Simulation summary

## h-RuZrP (space group P-62m, No. 189)
DFT-r2SCAN results
ρ_calc: 8.12 g/cc
cohesive energy Ec: 6.32 eV/atom
density of states at the Fermi level: 0.751 per eV per atom

## TaLi2SbO6 (space group R3, No. 146)
DFT-r2SCAN results
ρ_calc: 6.60 g/cc
energy above the convex hull of competing phases: 9 meV atom⁻¹
cohesive energy Ec: 5.46 eV/atom

## RbVBr3 (space group P63/mmc)
r2SCAN+U+rVV10 results
ρ_calc: 4.22 g/cc
energy above the convex hull of competing phases: -30 meV atom⁻¹

## SbSeI (space group C2/m)
DFT-r2SCAN results
ρ_calc: 5.00 g/cc
energy above the convex hull of competing phases: 13 meV atom⁻¹
cohesive energy Ec: 2.46 eV/atom
measured: SbSeI (Pnma): density = 5.88 g/cm³ (298 K, X-ray)

## IrThSb (space group P63mc, No. 186)
DFT-r2SCAN results
ρ_calc: 12.52 g/cc
cohesive energy Ec: 6.17 eV/atom
density of states at the Fermi level: 0.265 per eV per atom

## Y2AlSi2 (space group Immm)
DFT-r2SCAN results
ρ_calc: 4.26 g/cc
energy above the convex hull of competing phases: -6 meV atom⁻¹
cohesive energy Ec: 5.02 eV/atom
density of states at the Fermi level: 0.45 per eV per atom

## Zn3O4H2 (space group P-3m1, No. 164)
DFT-r2SCAN results
ρ_calc: 4.73 g/cc
energy above the convex hull of competing phases: 215 meV atom⁻¹
cohesive energy Ec: 3.50 eV/atom

## Ga2Sr (space group I41/amd, No. 141)
DFT-r2SCAN results
ρ_calc: 5.00 g/cc
energy above the convex hull of competing phases: 52 meV atom⁻¹
cohesive energy Ec: 3.05 eV/atom
density of states at the Fermi level: 0.57 per eV per atom

## Ba(N3)Cl (space group P21/m)
r2SCAN+rVV10 results
ρ_calc: 3.76 g/cc
energy above the convex hull of competing phases: 4 meV atom⁻¹
cohesive energy Ec: 4.73 eV/atom

## Cs4Rb2O6 (space group Immm, No. 71)
DFT-r2SCAN results
ρ_calc: 4.42 g/cc
energy above the convex hull of competing phases: 9 meV atom⁻¹
cohesive energy Ec: 2.90 eV/atom

## AgSCN (space group R3m)
DFT-r2SCAN results
ρ_calc: 3.03 g/cc
energy above the convex hull of competing phases: 294 meV atom⁻¹
cohesive energy Ec: 4.32 eV/atom
measured: AgSCN (C2/c): density = 4 g/cm³

## OsNbB (space group P-62m, No. 189)
DFT-r2SCAN results
ρ_calc: 13.09 g/cc
energy above the convex hull of competing phases: 79 meV atom⁻¹
cohesive energy Ec: 7.43 eV/atom
density of states at the Fermi level: 0.54 per eV per atom